a-WO3 with 4.1 OH/nm² (W native oxide model), reaction O-[C4H13NSi]* + HfCl4 → O-HfCl3* + [C4H13NSi]Cl at a full inhibitor layer of bis(dimethylamino)dimethylsilane (bound by SiMe2(NMe2)2 + 2 H* → SiC4H13N* + C2H7N; 2.0 per nm²), less one molecule per cell,, 1.46 nm² supercell; HSE06-D3(BJ)//r2SCAN+rVV10 (remark: not checked against measurements; one patch of a glass that a learned potential made; the product isn't quite the equation's); saddle-point energy relative to the isolated reactants 1.12 eV; E_a from the adsorbed state 3.18 eV; reaction energy from the separated reactants to the adsorbed products -0.76 eV
amorphous SiO2 with 4.1 OH per nm², reaction O-H* + MoCl5 → O-MoCl4* + HCl at a full inhibitor layer of tris(dimethylamino)(methyl)silane (bound by SiMe(NMe2)3 + H* → SiC5H15N2* + C2H7N; 1.4 per nm²), 1.45 nm² cell; rev-vdW-DF2//r2SCAN+rVV10 (remark: not checked against measurements; from a constrained structure, not a true saddle; one patch of a glass that a learned potential made; the slab has a lower form); saddle-point energy relative to the isolated reactants 0.01 eV; ΔE_TS, inhibited minus uninhibited surface, each at its best site 0.32 eV
bare Mo(110) surface, reaction Ru(dmpd)2 → C14H21Ru* + H* (by C-H scission; Ru(dmpd)2 = bis(2,4-dimethylpentadienyl)ruthenium), 1.12 nm² supercell; optB88-vdW//r2SCAN+rVV10 (remark: r2SCAN+rVV10 missed its lab check on barriers); saddle-point energy relative to the isolated reactants -3.55 eV
TiN(100) (clean surface), reaction [C4H9S]* + Ru(EtCp)2 → EtCp* + [C4H9S]Ru(EtCp) (Ru(EtCp)2 = bis(ethylcyclopentadienyl)ruthenium) at a full inhibitor layer of butanethiol (bound by BuSH → C4H9S* + ½ H2; 5.6 per nm²), less one molecule per cell,, 1.78 nm² supercell; optB88-vdW//r2SCAN+rVV10 (remark: not checked against measurements; from a constrained structure, not a true saddle; the reference layer relaxed to a lower form); saddle-point energy relative to the isolated reactants 4.01 eV; E_a from the adsorbed state 4.85 eV
bare Ru(0001) surface, reaction Ru(PhEt)(Et-chd) → Ru(PhEt)* + Et-chd* (Ru(PhEt)(Et-chd) = (1-ethyl-1,4-cyclohexadiene)(ethylbenzene)ruthenium) at a full inhibitor layer of (dimethylamino)trimethylsilane (bound by SiMe3(NMe2) → SiC5H14N* + ½ H2; 1.9 per nm²), less one molecule per cell,, 1.57 nm² supercell; r2SCAN+rVV10 (remark: not checked against measurements; from a constrained structure, not a true saddle; the inhibitors move aside, over an unknown barrier); saddle-point energy relative to the isolated reactants -1.07 eV; E_a from the adsorbed state 0.66 eV; ΔE_TS, inhibited minus uninhibited surface, each at its best site 1.04 eV
a-HfO2 slab with 6.7 surface OH per nm², reaction O-H* + Ru(tmm)(CO)3 → O-Ru(CO)3(tmm·H)* (Ru(tmm)(CO)3 = tricarbonyl(trimethylenemethane)ruthenium) at a full inhibitor layer of (dimethylamino)trimethylsilane (bound by SiMe3(NMe2) + H* → SiC3H9* + C2H7N; 2.5 per nm²), 1.19 nm² supercell; ωB97M-V//r2SCAN+rVV10 (remark: not checked against measurements; from a constrained structure, not a true saddle; one patch of a glass that a learned potential made); saddle-point energy relative to the isolated reactants 1.52 eV; E_a from the adsorbed state 2.34 eV; ΔE_TS, inhibited minus uninhibited surface, each at its best site 0.97 eV
bare W(110), reaction MoCl5 → MoCl4* + Cl* at a full inhibitor layer of benzotriazole (bound by benzotriazole → C6H5N3*; 2.0 per nm²), 1.48 nm² cell; optB88-vdW//r2SCAN+rVV10 (remark: not checked against measurements; an unconfirmed saddle; the inhibitors move aside, over an unknown barrier); saddle-point energy relative to the isolated reactants -4.71 eV; ΔE_TS, inhibited minus uninhibited surface, each at its best site 1.28 eV
amorphous Al2O3 with 7.2 OH per nm², reaction [C5H7O2]* + Mo(cht)(CO)3 → [C5H7O2]Mo(cht)(CO)2* + CO (Mo(cht)(CO)3 = tricarbonyl(cycloheptatriene)molybdenum) at a full inhibitor layer of acetylacetone (enol) (bound by Hacac + OH* → C5H7O2* + H2O; 3.6 per nm²), less one molecule per cell,, 1.11 nm² cell; rev-vdW-DF2//r2SCAN+rVV10 (remark: not checked against measurements; a lower path may exist; one patch of a glass that a learned potential made; the slab has a lower form; the top may be a constrained point on the way into the layer); saddle-point energy relative to the isolated reactants 2.19 eV
bare Cu(111) surface, reaction HfI4 → HfI3* + I* at a full inhibitor layer of 3-hexyne (bound by hexyne → C6H9* + ½ H2; 2.7 per nm²), less one molecule per cell,, 1.48 nm² supercell; rev-vdW-DF2//r2SCAN+rVV10 (remark: not checked against measurements; the inhibitors move aside, over an unknown barrier); saddle-point energy relative to the isolated reactants -2.11 eV; E_a from the adsorbed state 0.07 eV; ΔE_TS, inhibited minus uninhibited surface, each at its best site -0.14 eV; reaction energy from the separated reactants to the adsorbed products -2.43 eV
amorphous phase of Si3N4, reaction Si-N + NH3 → Si-NH2 + H-N of one molecule with one Si-N bond, minimum encountered when sampling such bonds; r2SCAN on r2SCAN+rVV10 geometries (remark: barely checked against measurements; a learned potential made the glass; probably about 0.2 eV too low, to judge by coupled cluster on molecules; the attacked bond doesn't fully break); transition-state energy relative to the gas-phase molecule and pristine glass 0.93 eV
hydrogenated amorphous silicon carbonitride (a-SiCN:H, 39 at.% H, Si36N22C28H54 cell), reaction Si-N + HCl → Si-Cl + H-N of one molecule with one Si-N bond, at one 1.79 Å bond picked for a low product and as typical, with the attacked Si bonded to 4 N, and the leaving N to 3 Si at angles of 112° and 127° to the bond; PBE0-D3(BJ) on r2SCAN+rVV10 geometries (remark: barely checked against measurements; the glass is a bond-switching model; probably about 0.2 eV too low, to judge by coupled cluster on molecules; the highest of 3 saddles; a higher saddle may lie on the way); transition-state energy relative to the gas-phase molecule and pristine glass 0.45 eV; barrier height from the molecule's lowest-energy configuration adjacent to the bond 0.82 eV
otherwise H-terminated 4H-SiC(0001), reaction SiH2(g) + CH3* → CH2(SiH3)* (insertion in a surface bond) at a surface Si atom, with an H-terminated Si neighbour, 0.98 nm² supercell; HSE06-D3(BJ)//r2SCAN+rVV10 (remark: not checked against measurements; a structure isn't fully relaxed); energy of the transition state above the separated reactants 0.43 eV
Cu2O(100) with 5.6 bridging OH/nm² (model of native copper oxide), reaction Ru(EtCp)2 → C14H17Ru* + H* (by C-H scission; Ru(EtCp)2 = bis(ethylcyclopentadienyl)ruthenium) at a full inhibitor layer of butylphosphonic acid (bound by BuPO3H2 + OH* → PC4H10O3* + H2O; 5.6 per nm²), less one molecule per cell,, 1.43 nm² supercell; optB88-vdW//r2SCAN+rVV10 (remark: not checked against measurements; a surface atom is drawn up, over an unknown barrier; from a constrained structure, not a true saddle; the reference layer relaxed to a lower form); saddle-point energy relative to the isolated reactants 2.57 eV; E_a from the adsorbed state 3.56 eV; ΔE_TS, inhibited minus uninhibited surface, each at its best site 2.08 eV
amorphous phase of ZrSiO4, reaction Zr-O + H2O → Zr-OH + H-O of one molecule with one Zr-O bond, one representative bond, d(Zr–O) = 2.12 Å, forming ∠Zr–O–Zr = 109° and 132°, attacked Zr bound to 7 O, leaving O to 3 Zr; r2SCAN on r2SCAN+rVV10 geometries (remark: barely checked against measurements; a learned potential made the glass; other bonds change too; probably about 0.2 eV too low, to judge by coupled cluster on molecules; the search is unsure in glasses with a metal; the attacked bond doesn't fully break; includes a lasting rearrangement of the glass); transition-state energy relative to the gas-phase molecule and pristine glass 1.25 eV
amorphous Si30B8O72 (borosilicate glass, 4 B : 15 Si), reaction B-O + HF → B-F + H-O of one molecule with one B-O bond, at one 1.37 Å bond of the attacked BO3 unit, selected for low transition-state energy, the leaving O bridging 1 B and 1 Si at an angle of 125°; rev-vdW-DF2 on r2SCAN+rVV10 geometries (remark: barely checked against measurements; the glass is a bond-switching model; probably about 0.2 eV too low, to judge by coupled cluster on molecules; the attacked bond doesn't fully break); transition-state energy relative to the gas-phase molecule and pristine glass 0.42 eV; barrier height from the molecule's lowest-energy configuration adjacent to the bond 0.84 eV
SiOCN (amorphous, 11 at% H, model formula Si40O40N18C10H14), reaction Si-N + H2 → Si-H + H-N of one molecule with one Si-N bond, single representative site, bond length 1.73 Å, nearest neighbors 2 O, 1 N and 1 C for the attacked Si and 3 Si for the leaving N, Si–N–Si angles of 116° and 118° with the breaking bond; PBE0-D3(BJ) on r2SCAN+rVV10 geometries (remark: barely checked against measurements; the glass is a bond-switching model; probably about 0.2 eV too low, to judge by coupled cluster on molecules; the attacked bond doesn't fully break); transition-state energy relative to the gas-phase molecule and pristine glass 2.56 eV; barrier height from the molecule's lowest-energy configuration adjacent to the bond 2.73 eV